PBEsol run on HfScV₂Al₄Sb₄ in #21, m/n superlattice, m = 1, n = 1 finished: mean distance from Hf to its 10 nearest neighbours = 2.923 Å